formula	space group	method	result
NbS$_2$Br$_2$	C2/m	r2SCAN+rVV10	percent a-axis strain at 1% volumetric strain 0.22; relative change in lattice constant b (%) for a volume expansion of 1% 0.07; percent change in lattice parameter c per 1% change in volume 0.64
ordered AlSb$_{0.5}$As$_{0.5}$	P$\bar{4}$m2	r2SCAN+rVV10	percent a-axis strain at 1% volumetric strain 0.34; percent change in lattice parameter c per 1% change in volume 0.32
LaB$_2$C$_2$	P4/mbm	r2SCAN	percent a-axis strain at 1% volumetric strain 0.21; percent change in lattice parameter c per 1% change in volume 0.58
Sn$_2$Mn$_2$Ba	I4/mmm	r2SCAN	percent a-axis strain at 1% volumetric strain 0.33; percent change in lattice parameter c per 1% change in volume 0.34
PtNiF$_6$	R$\bar{3}$	r2SCAN+U	percent a-axis strain at 1% volumetric strain 0.48; percent change in lattice parameter c per 1% change in volume 0.04
InZr$_2$N	P6$_3$/mmc	r2SCAN	percent a-axis strain at 1% volumetric strain 0.34; percent change in lattice parameter c per 1% change in volume 0.32
Th$_3$Ge$_2$	P4/mbm	r2SCAN	percent a-axis strain at 1% volumetric strain 0.33; percent change in lattice parameter c per 1% change in volume 0.34
TiRb$_3$F$_7$	P4/mbm	r2SCAN	percent a-axis strain at 1% volumetric strain 0.40; percent change in lattice parameter c per 1% change in volume 0.20
ordered Hg$_{0.5}$Zn$_{0.5}$S	P$\bar{4}$m2	r2SCAN	percent a-axis strain at 1% volumetric strain 0.36; percent change in lattice parameter c per 1% change in volume 0.28
Ti$_6$C$_5$	C2/m	r2SCAN	percent a-axis strain at 1% volumetric strain 0.35; relative change in lattice constant b (%) for a volume expansion of 1% 0.34; percent change in lattice parameter c per 1% change in volume 0.32
RuSc$_2$Si$_2$	C2/m	r2SCAN	percent a-axis strain at 1% volumetric strain 0.39; relative change in lattice constant b (%) for a volume expansion of 1% 0.29; percent change in lattice parameter c per 1% change in volume 0.35
Mn$_2$La$_2$O$_3$Se$_2$	I4/mmm	r2SCAN	percent a-axis strain at 1% volumetric strain 0.18; percent change in lattice parameter c per 1% change in volume 0.64